First-principles data

HSE06 on r²SCAN geometries gives an O atom (bonded to 3 In and 1 Zn; 3.81 Å from the defect) at interstitial H (charge -1; as a hydroxyl; nearest metals Zn at 2.3 Å, In at 2.5 Å, Zn at 2.5 Å, In at 2.7 Å and In at 3.0 Å) in amorphous phase of In-Ga-Zn-O with 3:1:1 cation stoichiometry (remark: such values missed their lab check; a learned potential made the glass; metals trap two of the electrons, and in HSE06 such forms are almost never as stable as charge +1) a ¹⁷O quadrupole coupling constant (C_Q) of 1.77 MHz.
r²SCAN+rVV10 predicts that the removal of one surface atom as ZrF(g) on initially bare ZrN(100), after replacing 7.2 N per nm² by 3 F each (0.84 nm² cell) (remark: not checked against measurements; a rebuilt layer, which a real surface needn't reach; an upper bound; its electronic state is in doubt) has an energy of removal at the most favourable site found, using surface ligands where any are needed of 6.80 eV.
LAK on r²SCAN geometries gives the F-43m CdTe host with chlorine incorporated at 3.12% of the tellurium lattice positions (4.5×10²⁰ cm⁻³) (ordered neutral dopants, r2SCAN+rVV10 lattice parameters of the pristine host, spin-orbit coupling neglected) (remark: not checked against measurements) a carrier group velocity at the Fermi surface divided by that of the pristine host band, corrected for the array's zone folding of 0.91, a retained spectral weight (unfolded band, Fermi surface) of 71 %, a chlorine admixture in the band at the Fermi energy of 3.6 % and a fraction of the band on the replaced host atom prior to doping, at the Fermi surface of 1.7 %.
optB88-vdW//rev-vdW-DF2 predicts that the CH3F* → CH3* + F* step on the (001) face of Al/Cu-terminated η2-CuAl, indexed with b < c < a (remark: not checked against measurements) has a ΔEr (each adsorbed species calculated separately) of -2.78 eV.
r²SCAN on HSE06 geometries predicts that Sn on As's site in zinc-blende GaAs (F-43m) (charge 0, spin 1/2, about C1 symmetry, nucleus: Sn with 4 Ga at 2.54 to 2.65 Å, part of the defect and with the most spin) (remark: probably depends on the cell's size; sensitive to the k-mesh) has a site spin magnetisation (Voronoi-cell integration) of 0.179 electrons.
rev-vdW-DF2//r²SCAN+rVV10 predicts that Hf(NMe2)4 adsorbed on bare Ge(111), with adatoms and rest atoms (2×2) (coverage 0.60 per nm², intact) (remark: the same calculation in r2SCAN+rVV10 missed its lab check) has an adsorption energy (negative if bound) of -1.10 eV.
transition-state theory on HSE06-D3(BJ)//r²SCAN+rVV10 gives the reaction Si-H* + WF6 → Si-WF5* + HF (ligand exchange on a hydrogen-ended surface) on H-saturated 4H-SiC(0001) surface, one H per top Si (0.98 nm² supercell) (remark: not checked against measurements; a lower path may exist; on the hexagonally stacked one of this polytype's two terraces) a log10 of the reaction rate per free site (s⁻¹) from the gas phase at 1 Torr and 100 °C of -34.7, a log10 of the reaction rate per free site (s⁻¹) from the gas phase at 1 Torr and 200 °C of -26.9, a log10 of the reaction rate per free site (s⁻¹) from the gas phase at 1 Torr and 300 °C of -21.9, a log10 of the reaction rate per free site (s⁻¹) from the gas phase at 1 Torr and 400 °C of -18.3, a log10 k for the surface reaction of the adsorbed reactant (k in s⁻¹, 100 °C) of -27.6 and a log10 k for the surface reaction of the adsorbed reactant (k in s⁻¹, 200 °C) of -19.2.
HSE06 predicts that the Al–N complex (Al(Zr)–N(O)) in ordered Hf0.5Zr0.5O2 (No. 7) (polar orthorhombic phase, Hf and Zr in alternate (001) planes, charge +3, spin 1/2, on the O site with 1 Hf and 2 Zr at a mean 2.11 Å, about C1 symmetry, nucleus: Zr with 7 O at 2.09 to 2.30 Å, 3.01 Å from the atom with the most spin) (remark: the isotropic part lacks core polarization) has a b(⁹¹Zr) (axial hf coupling, A∥ = a + 2b) of -1.05 MHz.
optB88-vdW on rev-vdW-DF2 geometries predicts that an ordered monolayer of the phosphonic acid C2H7O3P (R-PO(OH)2 → RPO3H* + H*, R = ethyl, H* on a surface anion) on pristine (110) surface of rutile SnO2 (4.66 molecules/nm², 2 per cell) (remark: this kind of calculation missed its lab check; sensitive to the slab's thickness; such changes were mostly too negative; not every molecule is bonded to the surface) has a coating-induced work function change Δφ from the vacuum level shift under flat-band conditions of -2.02 eV.
r²SCAN+rVV10//rev-vdW-DF2 gives the dissociation of adsorbed RhCl3 into adsorbed RhCl2 and Cl on H-precovered Rh(111) (11.9 H atoms per nm²) (surface cell area 1.01 nm²) (remark: the same calculation in rev-vdW-DF2 missed its lab check on clean surfaces' barriers; the slab's lower magnetic state isn't used) a barrier height from the adsorbed reactant to the transition state of 0.26 eV and an Ea,app (from the gas-phase reactant) of -3.80 eV.
binary-encounter-Bethe (BEB) theory on G0W0 levels//ωB97X-D3(BJ) gives gaseous Sn(NMe2)3 (name: tris(dimethylamido)tin) (remark: this method missed its lab check) a σ_max (total electron-impact ionization) of 31.3 Å².
binary-encounter-Bethe (BEB) theory on G0W0 levels//ωB97X-D3(BJ) predicts that gaseous AlMe(hfac) (name: (hexafluoroacetylacetonato)(methyl)aluminium) (remark: not checked against measurements) has an electron ionization (EI) cross-section peak energy of 97 eV.
binary-encounter-Bethe (BEB) theory on G0W0 levels//ωB97X-D3(BJ) gives gaseous ZnPh (name: phenylzinc) (remark: not checked against measurements) a total ionization cross section at an incident electron energy of 8 eV of 0.0985 Å², a total ionization cross section at an incident electron energy of 10 eV of 0.719 Å², a total ionization cross section at an incident electron energy of 12 eV of 1.87 Å², a total ionization cross section at an incident electron energy of 15 eV of 3.96 Å², a total ionization cross section at an incident electron energy of 20 eV of 7.58 Å² and a total ionization cross section at an incident electron energy of 30 eV of 12.7 Å².
PBE0-D4//rev-vdW-DF2 gives solid Re(Et)O3 (molecular crystal, space group P21/c, 4 formula units per primitive cell) (remark: the same calculation in rev-vdW-DF2 missed its lab check on differences between like compounds) an electronic sublimation energy (no vibrational corrections) of 77.5 kJ mol⁻¹, a Δ_subH at 298 K of 73.2 kJ mol⁻¹ and a DFT-D4 dispersion term in the electronic sublimation energy of 65.7 kJ mol⁻¹.
RPBE gives a Ga dangling bond back-bonded to three N atoms near the interface of SiO2 on the polar faces of Al0.25Ga0.75N (0.6 Å into the Al0.25Ga0.75N from interface 1, the metal face, (0001), of Al0.25Ga0.75N against SiO2, total charge 0, reaction: among the atoms of Ga• + H2S, a step that breaks Ga-O and S-H and forms Al-S, Ga-O and O-H) (remark: one path at one site in one model; a more direct path may be much lower; not checked against measurements) an apparent activation energy relative to the separated neutral dangling bond and gas-phase H2S of 1.91 eV.
r²SCAN predicts that the S–Zn complex (S(O)–Zn(Ga)) in beta-gallium(III) oxide (charge -1, on the O site with 3 Ga at 1.84 to 1.94 Å and the Ga site with 4 O at 1.84 to 1.87 Å, atom: Ga with 5 O at 1.94 to 2.13 Å and 1 S at 2.25 Å, 2.3 Å from the defect) has a ground-state Bader charge of Ga of 1.87 e and a Ga Bader charge variation ΔQ with respect to the perfect lattice of -0.13 e.
HSE06 gives a Co-on-Al substitution in sapphire (aluminum oxide) (charge -1, spin 3/2, about C3 symmetry, nucleus: O with 3 Al at 1.81 to 1.92 Å and 1 Co at 1.97 Å, 1.97 Å from the atom with the most spin, mean of 3 alike) a p-orbital spin population in the atom's PAW sphere of 0.035 electrons.
rev-vdW-DF2 predicts that the band of the O-H stretch of weakly hydrogen-bonded OH bonded to Si (3 modes per cell) at the reacting site after the step O-SiMe3* + Si2Cl6 → O-Si(SiCl3)Cl2* + SiMe3Cl (earlier: SiMe3(NMe2) binds at O-H and loses NMe2 as HNMe2; SiCl3 = trichlorosilyl) on α-cristobalite SiO2(101) with 4.9 single silanols per nm² (1.6 nm² cell) (remark: the product may have lower forms) has an average length of the stretching bonds of 0.976 Å.
r²SCAN with semicore states gives an In atom (bonded to 5 O at 2.04 to 2.32 Å) in amorphous ternary oxide containing indium and gallium in a mole ratio of 1 to 1 (pristine structure from quench run 7) (remark: such values missed their lab check, which had only other elements; a learned potential made the glass) a ¹¹⁵In C_Q of -435 MHz.
r²SCAN predicts that ruthenium (No. 225) (under [221] uniaxial tensile stress) (remark: past the first instability in r2SCAN) has a ΔV/V0 at 17.5% tensile strain of 8.7 %.
r²SCAN ΔSCF on r²SCAN+rVV10 geometries gives a B atom (bonded to 3 Cl, and to O of the surface) of intact adsorbed BCl3 on AlN(10-10) with 1 ML of OH on Al and 1 ML of H on N (1 ML = one per top-layer atom of that element) (adsorption density 1.08 nm⁻²) (remark: its lab check passed, but had no case like this; the surface is metastable, as it has a lower form; a bond of the surface opens) a binding energy Eb of the boron 1s level with respect to the vacuum level of the surface without adsorbates (calibrated to one measured line) of 197.05 eV.
vdW-DF2 predicts that SiMe3Cl adsorbed on bare tetragonal W2N(001), of the β-Mo2N type (coverage 0.68 per nm², intact) (remark: the same calculation in r2SCAN+rVV10 missed its lab check; the surface is metastable, as it has a lower form; at best metastable, as a reacted form is lower in r2SCAN+rVV10) has an adsorption energy (negative if bound) of -0.67 eV.
LAK on r²SCAN geometries gives an O atom (bonded to 2 In and 2 Zn; to 3 In and 1 Zn without the defect; 1.64 Å from the defect) at an O vacancy (charge +2; the missing O was bonded to 1 In and 3 Zn; nearest metals Zn at 1.9 Å, Zn at 2.3 Å, Zn at 2.4 Å, In at 2.5 Å and In at 3.3 Å) in amorphous ternary oxide containing indium and zinc in a mole ratio of 2 to 1 (remark: such values missed their lab check; a learned potential made the glass) a ¹⁷O quadrupole coupling constant (C_Q) of -2.46 MHz.
r²SCAN+rVV10 gives a surface W atom (bonded to H and 10 W, and to C and Al of the adsorbate; 0.1 Å above the adsorbate-free surface's top heavy atom) beside intact adsorbed AlMe3 on bare W(110) slab (adsorption density 0.88 nm⁻²) (remark: at best metastable, as a reacted form is lower) a W-H bond distance of 2.18 Å, a W-W bond length (min) of 2.73 Å, an upper end of the W–W bond-length range of 3.19 Å, a r(W_surf–C_ads) of 2.56 Å and a r(W_surf–Al_ads) of 2.69 Å.